Simulation summary

Within PET-OMat-S (machine-learned potential), Ga5AlN2Sb4 (P3m1) (remark: without LO-TO splitting) is found to have a top optical phonon of 576 cm-1.